DFT results

compound  system  functional  distance between the Al-Ni neighbours that the load stretches most (at 0% strain) [Å]  radius of the largest void, to the nearest nucleus (at 0% strain) [Å]
the Σ5 (210)[001] symmetric tilt grain boundary in CsCl-type NiAl  pulled along its normal at 0 K with the lateral lattice held, 88-site bicrystal 5.7 Å across at its narrowest with boundaries 14 Å apart, 450 eV cutoff, strain counted from the clean bicrystal's length  r2SCAN  2.64  1.9